Crystal  Symmetry  Functional  Result
monoclinic CuHf4MnP2  Pm, No. 6  r²SCAN  Mn-projected spin moment magnitude from a calculation with spin-orbit coupling 2.65 μ_B; total spin moment (SOC included) 2.38 μB per formula unit
K3Sc2PaSe6  C2/m  r2SCAN+rVV10  Sc-projected spin moment magnitude from a calculation with spin-orbit coupling 0.17 μ_B; Pa-projected spin moment magnitude from a calculation with spin-orbit coupling 0.99 μ_B
triclinic Fe3O24P6TeV2  P1, No. 1  r2SCAN+U  Fe-projected spin moment magnitude from a calculation with spin-orbit coupling 4.00 μ_B
double perovskite Ba2MnO6Re  -  r2SCAN+U  Mn-projected spin moment magnitude from a calculation with spin-orbit coupling 4.20 μ_B; Re-projected spin moment magnitude from a calculation with spin-orbit coupling 0.38 μ_B; total spin moment (SOC included) 4.03 μB per formula unit
tetragonal Ba2CuO6Os  I4/mmm, No. 139  r2SCAN+U  Cu-projected spin moment magnitude from a calculation with spin-orbit coupling 0.69 μ_B; Os-projected spin moment magnitude from a calculation with spin-orbit coupling 0.79 μ_B; total spin moment (SOC included) 2.72 μB per formula unit
rhombohedral FeO2Sb  R-3m, No. 166  r2SCAN+U  Fe-projected spin moment magnitude from a calculation with spin-orbit coupling 3.88 μ_B; O-projected spin moment magnitude from a calculation with spin-orbit coupling 0.20 μ_B
tetragonal F6LiMnTl2  I4/mmm, No. 139  r2SCAN+U  Mn-projected spin moment magnitude from a calculation with spin-orbit coupling 3.31 μ_B; total spin moment (SOC included) 4.00 μB per formula unit
orthorhombic CoIrNi14  Amm2, No. 38  r²SCAN  Co-projected spin moment magnitude from a calculation with spin-orbit coupling 2.04 μ_B; Ir-projected spin moment magnitude from a calculation with spin-orbit coupling 0.70 μ_B; total spin moment (SOC included) 13.15 μB per formula unit
Ni3Pt  Pmmn  r²SCAN  Ni-projected spin moment magnitude from a calculation with spin-orbit coupling 0.88 μ_B; Pt-projected spin moment magnitude from a calculation with spin-orbit coupling 0.42 μ_B; total spin moment (SOC included) 2.85 μB per formula unit
C10H17AuCuN6O  P-1  r2SCAN+rVV10  Cu-projected spin moment magnitude from a calculation with spin-orbit coupling 0.63 μ_B
tetragonal BiF6LiNi  P42nm, No. 102  r2SCAN+U  Ni-projected spin moment magnitude from a calculation with spin-orbit coupling 1.75 μ_B
tetragonal Co2IrSc5  I4/mcm, No. 140  r²SCAN  Sc-projected spin moment magnitude from a calculation with spin-orbit coupling 0.14 μ_B; Co-projected spin moment magnitude from a calculation with spin-orbit coupling 0.79 μ_B